## wurtzite GaN (#186), point defect N(Ga), charge +1, spin 1/2, about C3v symmetry, nucleus: Ga with 4 N at 1.87 to 1.96 Å, 3.51 Å from the atom with the most spin, mean of 3 alike
HSE results
remark: the isotropic part lacks core polarization
A_iso(⁶⁹Ga): -28.1 MHz
b(⁶⁹Ga) (axial hf term, A∥ = a + 2b): -0.78 MHz

## InGaZnO₄ (#10), Hᵢ–Oᵢ, Ga and Zn ordered in rows, charge 0, spin 1/2, about C1 symmetry, nucleus: Ga with 4 O at 1.82 to 1.86 Å, 1.82 Å from the atom with the most spin
DD-PBE0 on HSE06 geometries results
remark: this charge is never the stable one; the isotropic part lacks core polarization
A_iso(⁶⁹Ga): -72.2 MHz
b(⁶⁹Ga) (axial hf term, A∥ = a + 2b): 2.81 MHz

## zinc-blende GaAs, point defect As(Ga), charge +1, spin 1/2, about Td symmetry, nucleus: Ga with 4 As at 2.44 to 2.47 Å, 2.47 Å from the atom with the most spin, mean of 12 alike
r2SCAN on HSE06 geometries results
remark: the isotropic part lacks core polarization; in a test radical the isotropic part was over 25% off the all-electron value
A_iso(⁶⁹Ga): -11.3 MHz
b(⁶⁹Ga) (axial hf term, A∥ = a + 2b): 0.53 MHz

## β-Ga₂O₃, F(O)–N(O), charge +1, spin 1/2, on the O site with 3 Ga at a mean 1.91 Å and the O site with 3 Ga at a mean 1.87 Å, about C1 symmetry, nucleus: Ga with 3 O at 1.83 to 1.86 Å and 1 N at 1.90 Å, 1.9 Å from the atom with the most spin
DD-PBE0 on HSE06 geometries results
remark: the isotropic part lacks core polarization
A_iso(⁶⁹Ga): -119 MHz
b(⁶⁹Ga) (axial hf term, A∥ = a + 2b): 2.77 MHz